Crystal; Space group; Functional; Result
La2PtCu; Pmc21; DFT-r2SCAN; "mean La Bader volume 24.1 Å3; mean Pt Bader volume 29.7 Å3; mean Cu Bader volume 22.6 Å3"
CoNi2IrAl4; R-3m; DFT-r2SCAN; "mean Co Bader volume 18.7 Å3; mean Ni Bader volume 16.0 Å3; mean Ir Bader volume 26.7 Å3; mean Al Bader volume 5.2 Å3"
(C4H4N2)(C2I2F4); P-1; r2SCAN+rVV10; "mean C Bader volume 8.2 Å3; mean H Bader volume 6.4 Å3; mean N Bader volume 15.2 Å3; mean I Bader volume 44.4 Å3; mean F Bader volume 14.9 Å3"
CaZn3In; Cmme; DFT-r2SCAN; "mean Ca Bader volume 15.1 Å3; mean Zn Bader volume 20.4 Å3; mean In Bader volume 25.7 Å3"
MgFe3Al9; C2/m; DFT-r2SCAN; "mean Mg Bader volume 6.3 Å3; mean Fe Bader volume 23.6 Å3; mean Al Bader volume 12.7 Å3"
tetragonal Cr2Si2Tm; I4/mmm, no. 139; DFT-r2SCAN; "mean Tm Bader volume 15.3 Å3; mean Cr Bader volume 13.2 Å3; mean Si Bader volume 20.4 Å3"
Mg4Pt5Zn; P4/mmm; DFT-r2SCAN; "mean Mg Bader volume 5.1 Å3; mean Pt Bader volume 24.3 Å3; mean Zn Bader volume 10.1 Å3"
CaAcAgTe3; P21/m; r2SCAN+rVV10; "mean Ag Bader volume 21.3 Å3; mean Ca Bader volume 14.5 Å3; mean Ac Bader volume 27.1 Å3; mean Te Bader volume 44.1 Å3"
La3Cu4Ga7; C2/m; DFT-r2SCAN; "mean La Bader volume 21.6 Å3; mean Cu Bader volume 16.5 Å3; mean Ga Bader volume 19.2 Å3"
cubic NiO12Sb3Sr4; Im-3m, no. 229; r2SCAN+U; "mean Sr Bader volume 16.7 Å3; mean Ni Bader volume 8.8 Å3; mean Sb Bader volume 9.2 Å3; mean O Bader volume 13.5 Å3"
tetragonal Ga3GeRh4Y2; P-4m2, no. 115; DFT-r2SCAN; "mean Y Bader volume 15.6 Å3; mean Rh Bader volume 21.3 Å3; mean Ga Bader volume 14.6 Å3; mean Ge Bader volume 16.9 Å3"
CaNi5P3; Cmcm; DFT-r2SCAN; "mean Ca Bader volume 13.0 Å3; mean Ni Bader volume 11.2 Å3; mean P Bader volume 15.9 Å3"
orthorhombic AsS4Y5; Immm, no. 71; DFT-r2SCAN; "mean Y Bader volume 15.4 Å3; mean As Bader volume 31.6 Å3; mean S Bader volume 27.5 Å3"
MnCoPt6; P4/mmm; DFT-r2SCAN; "mean Mn Bader volume 9.5 Å3; mean Co Bader volume 9.8 Å3; mean Pt Bader volume 16.4 Å3"
orthorhombic ErGaIr; Pnma, no. 62; DFT-r2SCAN; "mean Er Bader volume 14.9 Å3; mean Ir Bader volume 25.5 Å3; mean Ga Bader volume 14.9 Å3"
Cu2Fe5(PO4)6; P-1; r2SCAN+U; "mean Cu Bader volume 10.4 Å3; mean Fe Bader volume 8.1 Å3; mean P Bader volume 2.8 Å3; mean O Bader volume 13.7 Å3"
monoclinic C3MoV2W; Cm, no. 8; DFT-r2SCAN; "mean V Bader volume 8.3 Å3; mean W Bader volume 14.1 Å3; mean Mo Bader volume 13.4 Å3; mean C Bader volume 9.9 Å3"
monoclinic C3Cr2Th2; C2/m, no. 12; DFT-r2SCAN; "mean Th Bader volume 21.2 Å3; mean Cr Bader volume 11.0 Å3; mean C Bader volume 13.1 Å3"
monoclinic I6NbRb; C2/c, no. 15; r2SCAN+rVV10; "mean Rb Bader volume 30.9 Å3; mean Nb Bader volume 14.2 Å3; mean I Bader volume 44.8 Å3"
RbAcPd6O8; Pm-3; DFT-r2SCAN; "mean Rb Bader volume 16.8 Å3; mean Ac Bader volume 17.7 Å3; mean Pd Bader volume 15.4 Å3; mean O Bader volume 10.4 Å3"
tetragonal AlLi4MgPt2; P-4m2, no. 115; DFT-r2SCAN; "mean Li Bader volume 3.4 Å3; mean Mg Bader volume 7.4 Å3; mean Pt Bader volume 42.3 Å3; mean Al Bader volume 9.5 Å3"
tetragonal CoRu2V3; P4/mmm, no. 123; DFT-r2SCAN; "mean V Bader volume 9.6 Å3; mean Co Bader volume 13.6 Å3; mean Ru Bader volume 17.6 Å3"
monoclinic Cl4HgSnTl2; C2/m, no. 12; r2SCAN+rVV10; "mean Tl Bader volume 28.2 Å3; mean Hg Bader volume 33.7 Å3; mean Sn Bader volume 22.2 Å3; mean Cl Bader volume 29.9 Å3"
Ba2Zn3Ga2; C2/m; DFT-r2SCAN; "mean Ba Bader volume 30.8 Å3; mean Zn Bader volume 22.8 Å3; mean Ga Bader volume 28.0 Å3"